Simulation summary

crystal & symmetry & system & method & electronic DOS in a window of about ±0.2 eV centered on the Fermi energy [states/eV per atom] \\
\hline
Sc5Se4S & Immm & (010) surface, 5.3 Å film & r²SCAN & 0.478 \\